Calculated properties

Compound, Case, Theory, Shortest Si–Ru interatomic distance [angstrom], Minimum Si-Si internuclear distance [angstrom], q_Bader(Si solute) [e], "Δδn (normal expansion, relative to clean GB) [angstrom]"
Si at the symmetric (101̄2)[12̄10] tilt GB in Ru (hcp), "substituting for Ru, 5.84 solute atoms per nm²", r²SCAN, 2.46, 2.70, 0.65, -0.19